Simulation summary

| compound | space group | system | functional | remark | result |
|---|---|---|---|---|---|
| W3Ge2Si4 | Fmm2, orthorhombic | +2.4% uniaxial strain along [010], other dimensions held | SevenNet-l3i5 (machine-learned potential) | - | elastic strain energy 8.967 meV per atom; uniaxial tensile stress (negative in compression) 8.106 GPa |
| GaAlN2 | P3m1, trigonal | +0.5% biaxial strain in the (0001) plane | DFT-PBE | doubtful: it includes the strain energy of another functional's geometry | elastic strain energy -2.022 meV per atom |
| Ta2O5 | Pmmn, orthorhombic | -1% biaxial strain in the (100) plane | PET-MAD-S 1.6 (machine-learned potential) | - | elastic strain energy 3.415 meV per atom; mean in-plane stress (negative in compression) -4.089 GPa |
| Ga2AlAs3 | P3m1, trigonal | -1% uniaxial strain along [11-20] | MACE-MPA-0 (machine-learned potential) | - | elastic strain energy 0.700 meV per atom; uniaxial tensile stress (negative in compression) -0.954 GPa |
| K2BrI | P4/mmm, tetragonal | +6.75% shear strain between [100] and [001] | DFT (LDA) | - | elastic strain energy 3.095 meV per atom; σ_shear 0.467 GPa |
| ThCoGa4 | Cmcm | -4.5% uniaxial strain along [001] | AM05 | - | elastic strain energy 14.10 meV per atom; uniaxial tensile stress (negative in compression) -5.978 GPa |
| rock-salt LiCl | Fm-3m, cubic | +1% biaxial strain in the (110) plane | DFT (LDA) | - | elastic strain energy 0.824 meV per atom; mean in-plane stress (negative in compression) 0.847 GPa |
| Cd8S7Se | P3m1 | +3% uniaxial strain along [1-100] | PBEsol+D3(BJ) | - | elastic strain energy 3.270 meV per atom; uniaxial tensile stress (negative in compression) 1.427 GPa |
| La2PbSnS6 | P21/c | -1.2% uniaxial strain along [100] | PET-OMat-S (machine-learned potential) | - | elastic strain energy 0.528 meV per atom; uniaxial tensile stress (negative in compression) -0.541 GPa |
| InTe | - | free-standing 2D crystal, -2% biaxial strain in its plane | DFT (LDA) | - | elastic strain energy 6.479 meV per atom; avg. in-plane σ2D (tension > 0) -1.384 N/m |
| wurtzite GaN | P6_3mc, hexagonal | +3% biaxial strain in the (0001) plane, other dimensions held | GFN1-xTB (tight binding) | - | elastic strain energy 16.07 meV per atom; mean in-plane stress (negative in compression) 6.143 GPa |
| Ni4B3 | Pnma | +1.6% biaxial strain in the (010) plane, other dimensions held | PET-OMAD-S (machine-learned potential) | - | elastic strain energy 7.096 meV per atom; mean in-plane stress (negative in compression) 8.332 GPa |
| alpha-Ta2C | - | +2.4% biaxial strain in the (0001) plane, other dimensions held | DFT-r2SCAN | doubtful: it includes the strain energy of another functional's geometry | elastic strain energy 15.10 meV per atom |
| InGaP2 | P3m1, trigonal | -3% uniaxial strain along [1-100] | DFT-PBE | - | elastic strain energy 6.821 meV per atom; uniaxial tensile stress (negative in compression) -3.011 GPa |
| BiSc2InN4 | P4/mmm, tetragonal | -2% biaxial strain in the (001) plane | PET-OMat-S (machine-learned potential) | - | elastic strain energy 11.22 meV per atom; mean in-plane stress (negative in compression) -6.973 GPa |
| Ba2PCl | R-3m | +1.6% uniaxial strain along [11-20], other dimensions held | DFT-PBEsol | - | elastic strain energy 1.432 meV per atom; uniaxial tensile stress (negative in compression) 0.926 GPa |
| HfTi2W3N6 | P3m1, trigonal | -1% biaxial strain in the (0001) plane | PET-OMAD-S (machine-learned potential) | - | elastic strain energy 3.656 meV per atom; mean in-plane stress (negative in compression) -6.018 GPa |
| anatase TiO2 | - | +3% biaxial strain in the (001) plane | PET-MAD-S 1.6 (machine-learned potential) | - | elastic strain energy 17.90 meV per atom; mean in-plane stress (negative in compression) 8.363 GPa |
| ZrSSe | C2/m, monoclinic | +1.5% uniaxial strain along [010], other dimensions held | PET-OMat-S+D3(BJ) (machine-learned potential) | - | elastic strain energy 1.909 meV per atom; uniaxial tensile stress (negative in compression) 1.744 GPa |
| Ta2Nb2AsP3 | C2, monoclinic | -1% uniaxial strain along [010] | DFT-PBEsol | - | elastic strain energy 1.153 meV per atom; uniaxial tensile stress (negative in compression) -2.279 GPa |
| PtFe | R-3m, rhombohedral | +3% shear strain between [0001] and [1-100] | MEAM (force field) | - | elastic strain energy 2.238 meV per atom; σ_shear 1.733 GPa |
| SrSbSe2F | P4/nmm, tetragonal | -2.4% biaxial strain in the (001) plane | r²SCAN+D3(BJ) | - | elastic strain energy 11.09 meV per atom; mean in-plane stress (negative in compression) -3.242 GPa |
| SnSi2 | I-4m2, tetragonal | -1.5% biaxial strain in the (001) plane | DFT (LDA) | - | elastic strain energy 4.569 meV per atom; mean in-plane stress (negative in compression) -2.105 GPa |
| HfMoCN | P3m1, trigonal | +1.5% biaxial strain in the (0001) plane | PET-OMat-S (machine-learned potential) | - | elastic strain energy 7.693 meV per atom; mean in-plane stress (negative in compression) 7.154 GPa |
| Al4PSb3 | Pmm2, orthorhombic | +1% biaxial strain in the (001) plane | MACE-MPA-0+D3(BJ) (machine-learned potential) | - | elastic strain energy 1.296 meV per atom; mean in-plane stress (negative in compression) 0.778 GPa |
| MgZnO2 | R-3m, rhombohedral | -2% uniaxial strain along [0001] | DFT-r2SCAN | - | elastic strain energy 3.563 meV per atom; uniaxial tensile stress (negative in compression) -5.944 GPa |
| Hf2PdH2 | I4/mmm, tetragonal | +3% biaxial strain in the (001) plane | SevenNet-l3i5 (machine-learned potential) | - | elastic strain energy 4.398 meV per atom; mean in-plane stress (negative in compression) 1.827 GPa |
| MgCd2ZnTe4 | Cm, monoclinic | -2% biaxial strain in the (001) plane | PET-OMAD-S (machine-learned potential) | - | elastic strain energy 4.318 meV per atom; mean in-plane stress (negative in compression) -1.070 GPa |
| AlCl3 | - | free-standing 2D crystal, +1% biaxial strain in its plane | DFT-PBEsol | - | elastic strain energy 1.135 meV per atom; avg. in-plane σ2D (tension > 0) 0.512 N/m |
| ScInN2 | R-3m, rhombohedral | +2% biaxial strain in the (11-20) plane | PET-OMat-S (machine-learned potential) | - | elastic strain energy 10.87 meV per atom; mean in-plane stress (negative in compression) 6.983 GPa |
| fluorite CeO2 | - | -2% uniaxial strain along [110] | PBE+D3(BJ) | - | elastic strain energy 2.878 meV per atom; uniaxial tensile stress (negative in compression) -3.506 GPa |
| rock-salt PbTe | - | -1.5% biaxial strain in the (110) plane, other dimensions held | MACE-MPA-0 (machine-learned potential) | - | elastic strain energy 4.614 meV per atom; mean in-plane stress (negative in compression) -1.439 GPa |